Simulation summary

* Cs2PbO2 (#2): the Bethe-Salpeter equation for an X-ray absorption spectrum (on r²SCAN's bands) (remark: at one of O's 4 sites) O K-edge XANES first-peak cross section (BSE) 2.44 Mb
* Ba2CuScO4 (#123): AMSET without the carriers' screening of phonons (r²SCAN's bands fitted to HSE06's, with spin-orbit coupling) relative contribution of polar optical phonons to electron scattering in the pure crystal at 600 K 98 %, AMSET n-type PF_best/PF_worst at 600 K and the optimal doping for the best axis 5.3, maximum n-type power factor along the best axis at 600 K (AMSET) 4.4 μW/(cm K²), electrical conductivity at an electron concentration of 10¹⁹ cm⁻³ and 600 K (AMSET) 3 S/cm, electron drift mobility μ computed using AMSET at a carrier density of 10¹⁹ cm⁻³ and 600 K 2 cm2/V·s
* BaMgSi (#62): HSE06 computed bandgap 0.4 eV
* defect chalcopyrite cadmium indium telluride: HSEsol total magnetic moment per atom 0.0 μB per atom
* Sc5P4S (#87), (001) facet: r²SCAN surface energy σ 0.8 J m⁻²
* AgCuHgGeTe4 (#82), (114) facet: r²SCAN surface energy σ 0.3 J m⁻²
* KSc(CO3)2 (R-3): Slack's formula on r²SCAN's elastic constants κ_lat at 300 K from Slack's equation 2.48 W m⁻¹ K⁻¹
* RaCaMgAs2 (#36): r²SCAN+rVV10 κ_L along a at 300 K (BTE, r2SCAN) 2.27 W m⁻¹ K⁻¹, lattice thermal conductivity along the b axis at 300 K (BTE, r2SCAN) 1.56 W m⁻¹ K⁻¹, κ_ph ∥ c (300 K, BTE, r2SCAN) 1.79 W m⁻¹ K⁻¹, phonon mean-free-path at a normalised accumulated thermal conductivity of 0.5 at 300 K (Peierls–Boltzmann equation, r²SCAN) 41.9 nm, mean κ_lat at 300 K with no phonon–isotope scattering (r2SCAN phonon BTE) 1.89 W m⁻¹ K⁻¹, r2SCAN BTE 4ph share of heat-carrying phonon scattering at T = 300 K 5.3 %